Ti3RhAl2N (Fd-3m) by r2SCAN meta-GGA -> spectral reflectance R(λ) at 450 nm 46 %, spectral reflectance R(λ) at 550 nm 48 %, spectral reflectance R(λ) at 633 nm 55 %, spectral reflectance R(λ) at 650 nm 56 %
TlBiMn2Cl8 (P-1) by r²SCAN+U+rVV10 shifted to the HSE06 gap -> lowest photon energy with direct absorption coefficient α_dir ≥ 1 μm⁻¹ 4.06 eV, calculated absorption onset relative to the band gap 0.09 eV, lowest photon energy with direct absorption coefficient α_dir ≥ 10 μm⁻¹ 4.36 eV, α at 589 nm (direct transitions only) 0.00 per μm, maximum theoretical PV efficiency for a 0.5-micrometer-thick absorber (direct absorption only) 0.0 %
tetragonal Mg4 Rh1 (I4/m) by r2SCAN meta-GGA -> avg. Bader charge (Mg) 1.21 e, avg. Bader charge (Rh) -4.83 e
orthorhombic Ir1 Zn5 Zr6 (Cmmm) by r2SCAN meta-GGA -> unscreened Drude plasma energy 2.38 eV, smallest eigenvalue of the unscreened plasma frequency tensor 2.12 eV, lowest plasmon energy 15.23 eV, total solar absorptance of an opaque surface 43 %, fraction of daylight transmitted by a 10-nm-thick film 19 %, energy width ΔE of the hyperbolic window 0.00 eV
orthorhombic Mo1 Nb1 Ta1 Ti1 (Imm2) by r2SCAN meta-GGA -> CIELAB lightness 78, CIE a* 2, b* (CIELAB color) 2, colour coordinate C* (CIELAB) 3
orthorhombic Ge1 Pt8 Sr2 (Amm2) by r2SCAN meta-GGA -> second-order elastic constant C44 53.0 GPa, second-order elastic constant C55 67.2 GPa, second-order elastic constant C66 55.4 GPa
monoclinic Au2 Rh1 Sr8 (C2/m) by r2SCAN meta-GGA -> Rh 4d orbital occupancy per atom 9.2, centroid of the occupied Rh 4d PDOS (EF = 0) -1.84 eV, Au 5d orbital occupancy per atom 9.9, centroid of the occupied Au 5d PDOS (EF = 0) -4.77 eV
LaHfNbIr2 (I-4m2), 193Ir Mössbauer spectrum by r2SCAN meta-GGA -> iridium isomer shift referenced to metallic iridium 2.63 mm/s
LuThPd2 (Amm2) by r2SCAN meta-GGA -> heat of formation -0.87 eV atom⁻¹
orthorhombic Eu2 Ga9 Ir3 (Cmcm) by r2SCAN meta-GGA -> V/N 17.1 Å³ per atom
cubic Co2 Si1 V1 (Fm-3m) by r2SCAN meta-GGA -> Re(ε) at 633 nm 21, ε2 at 633 nm 8.6
Pd5CuGe (C2/c) by r2SCAN meta-GGA -> heat of formation -0.26 eV atom⁻¹
Sc2Ru3Ir (P63/mmc) by r2SCAN meta-GGA -> Sc 3d orbital occupancy per atom 1.8, centroid of the occupied Sc 3d PDOS (EF = 0) -2.26 eV, Ru 4d orbital occupancy per atom 7.3, centroid of the occupied Ru 4d PDOS (EF = 0) -2.96 eV, Ir 5d orbital occupancy per atom 7.9, centroid of the occupied Ir 5d PDOS (EF = 0) -3.28 eV
orthorhombic Mn1 P2 V1 (Pmc2_1) by r2SCAN meta-GGA -> Mn NQCC (absolute value) 23.8 MHz, position of the highest-frequency peak in the manganese NQR spectrum 6.83 MHz
triclinic Cs2 In2 O16 Te6 (P-1) by r2SCAN meta-GGA -> mean Bader atomic volume of cesium 36.6 Å3, mean Bader atomic volume of indium 11.6 Å3, mean Bader atomic volume of tellurium 19.3 Å3, mean Bader atomic volume of oxygen 16.4 Å3
monoclinic Cs1 Ru1 S2 (C2/m) by r²SCAN+rVV10 -> V/N 27.3 Å³ per atom